Computed values

* ordered K₀.₅Na₀.₅GaSi (P4mm): DFT (LDA) (remark: doubtful) density of states within about 0.2 eV of the Fermi level 0.141 states/eV per atom
* C₆Hf₃NbTa₂ (P-3m1), at the lattice parameters of Ti₃Ta₂NbC₆: DFT-r2SCAN mean distance to the nearest neighbour 2.189 Å, mean distance from the Hf site to its 6 nearest neighbours 2.225 Å